Computed values

compound, symmetry, system, method, remark, result
reduced-density amorphous InGaZnO4 (ρ = 5.24 g cm⁻³), -, "Zn atom (bonded to 4 O; 2.66 Å from the defect) at interstitial H (charge -1; as H on metal; nearest metals Ga at 1.6 Å, Ga at 1.8 Å, Ga at 2.6 Å, Zn at 2.7 Å and Zn at 3.4 Å)", LAK on r²SCAN geometries, such values missed their lab check; a learned potential made the glass; usually not the lowest form at this charge, ⁶⁷Zn quadrupole coupling constant (C_Q) 20.8 MHz
quartz (silica), "P3221, no. 154", "carbon dopant on an oxygen site neighboring a carbon dopant on a silicon site, -1 charge state, S = 1/2, symmetry close to C1", HSE06, this charge is never the stable one, net unpaired spin on all carbon atoms combined 0.83 electrons; net unpaired spin on all oxygen atoms combined 0.14 electrons; net unpaired spin on all silicon atoms combined 0.03 electrons